First-principles data

Ba₃Ti₂PbO₉ (space group Amm2, no. 38) (pressurized to 4 GPa) was studied in DFT-PBE, where its longest Pb–neighbour distance in the first coordination sphere equals 2.173 Å and its volume strain ε_V equals -3.296 %.